Computed values

crystal  space group  system  theory  remark  ¹⁸⁹Os HFC constant a_iso [MHz]
alpha-Al₂O₃  R3̄c, No. 167  Os-for-Al substitution, charge +2, spin 3/2, about C3 symmetry, nucleus: Os with 6 O at 1.91 to 1.96 Å, part of the defect and with the most spin  DFT-HSE06  transition-metal guests' couplings missed their lab check; much of the isotropic part may be the PAW potential's error; the PAW potential made test molecules' isotropic parts too large; the orbital term is left out, and may be large; the isotropic part lacks core polarization; in a test radical the isotropic part was over 25% off the all-electron value  -328